Calculated properties

magnesium zinc oxide (Mg5ZnO6) (space group P-4m2, #115), N on the O site (site 1 of 3), on 1 of 12 sublattice sites by TASK => total magnetization of the cell 0.994 μ_B, maximum local spin moment 0.581 μ_B